- GaSb (F-43m) with Mg replacing 1.56% of the Ga atoms (2.7×10²⁰ cm⁻³), host at its undoped r2SCAN+rVV10 lattice constants, with regularly spaced neutral dopants: DFT-r2SCAN (remark: not checked against measurements) SOC-induced change in E_VBM − EF (undoped host, rigid-band approximation, same hole concentration) 0.139 eV
- ZnSe (F-43m) with Br on 6.25% of the Se sites (1.4×10²¹ cm⁻³), periodic array of neutral dopants, at the undoped r2SCAN lattice: DFT-r2SCAN (remark: not checked against measurements) shift of the Fermi level relative to the conduction band edge due to spin-orbit coupling (rigid-band undoped host, same electron count) 0.000 eV